HfTi2V2N5 (I4/mmm), Zr-on-Hf substitution, 1 of 5 replaced
functional: optPBE-vdW
remark: doubtful: the cells may differ in a second way, such as a distortion that only some of them made, so their differences needn't come from the stated change
electronic density of states near the Fermi level (within about 0.4 eV): 0.513 states/eV per atom

(10-10)-oriented Hf3IrAl3Si2 surface (P-62m), 11.3 Å slab
functional: PBEsol
work function: 3.71 eV

Sn4Ge3 (P1), neutral Ge vacancy (site 5 of 6), 28-atom cell, Ge-rich
functional: PBEsol
E_form: 1.06 eV

(100)-oriented WCo2Ni surface (I-4m2), 7.1 Å slab
functional: HSE06
remark: doubtful
work function: 4.56 eV

Sc4SeS3Te2 (Cm)
functional: r2SCAN+rVV10
ρ_calc: 4.175 g/cm³
nearest-neighbor distance averaged over all atoms: 2.663 Å
lattice parameter along the a axis: 19.02 Å
unit-cell edge length b: 3.850 Å
cell length c: 6.671 Å
β (conventional cell): 96.70 deg

LaAlGeO5 (C2/c), neutral Al vacancy, supercell size: 48 atoms, reference: pure elements
functional: r2SCAN
E_form: 12.15 eV

(10-10)-oriented bcc V surface, 11.1 Å slab
functional: PBEsol
electronic density of states near the Fermi level (within about 0.2 eV): 1.688 states/eV per atom

La4Pt3Zn (Pmm2), neutral Pt vacancy (site 3 of 3), supercell size: 32 atoms, reference: pure elements
functional: r2SCAN
E_form: 2.90 eV